Calculated properties

* hexagonal Ti₂AlC (P6₃/mmc), indium at the aluminum position (In_{Al}): RPBE on r²SCAN geometries (remark: not checked against measurements) solution energy (against bulk In and bulk Al) 0.25 eV
* a-MgSiO₃, one Ne atom, at the minimum-energy site of one simulation cell, centre 2.7 Å from the closest atom of the guest-free glass, closest contact Ne···O = 2.83 Å: PBE0-D3(BJ) on r²SCAN+rVV10 geometries (remark: not checked against measurements; a learned potential made the glass; bonds of the glass change; counted from a lower form of the glass) solution energy (from the free gas, negative if bound) -0.05 eV
* hexagonal HfB₂ (P6/mmm), magnesium at the hafnium position (Mg_{Hf}): r2SCAN (remark: not checked against measurements; may not be converged with the cell's size) solution energy (against bulk Mg and bulk Hf) 2.56 eV
* added In atom in a-TiN, initial guess: largest voids, structure relaxed, mean across sites: PBEsol on r²SCAN geometries (remark: not checked against measurements; a learned potential made the glass; the glass settled further at some sites) solution energy (against bulk In) 1.44 eV
* tetragonal Ta₄N₅ (I4/m), rhenium at the tantalum position (Re_{Ta}): r2SCAN (remark: not checked against measurements) solution energy (against bulk Re and bulk Ta) 3.35 eV
* cubic RhAl (Pm3̄m), cobalt at the aluminum position (Co_{Al}), chemical potentials bounded by the elemental phases or spontaneous vacancy formation, competing compounds not considered: PBEsol on r²SCAN geometries (remark: not checked against measurements) solution energy (Rh-rich, Co from bulk Co) 0.18 eV, solution energy (Al-rich, Co from bulk Co) 2.11 eV
* cubic ScAl (Pm3̄m), manganese at the aluminum position (Mn_{Al}): RPBE on r²SCAN geometries (remark: not checked against measurements) solution energy (against bulk Mn and bulk Al) 0.69 eV
* hexagonal MoC (P6̄m2), rhenium at the molybdenum position (Re_{Mo}): PBEsol on r²SCAN geometries (remark: not checked against measurements) solution energy (against bulk Re and bulk Mo) 0.01 eV
* cubic W (Pm3̄n), substitutional antimony dopant (Sb_{W}), lowest-energy inequivalent site: r2SCAN (remark: not checked against measurements) solution energy (against bulk Sb) 1.93 eV
* IrSi (Pnma), Cd on Si's site, rich limits set by the pure elements or spontaneous vacancies, ignoring other compounds: PBEsol on r²SCAN geometries (remark: not checked against measurements) solution energy (Ir-rich, Cd from bulk Cd) 1.35 eV, solution energy (Si-rich, Cd from bulk Cd) 2.81 eV
* tetragonal TiAlN₂ (I4₁/amd), palladium at the nitrogen position (Pd_{N}), ordered alloy: r2SCAN (remark: not checked against measurements) solution energy (against bulk Pd and N2) 8.56 eV
* interstitial Ru in amorphous SiBCN containing 8% H, defect charge +2, EF at mid-gap, mean over cells (lowest-energy site in each): PBEsol on r²SCAN geometries (remark: not checked against measurements; the glass is a bond-switching model; the guest binds to a flaw of the glass in some cells; the glass settled further in some cells; this method may prefer other sites) solution energy (against bulk Ru) 2.69 eV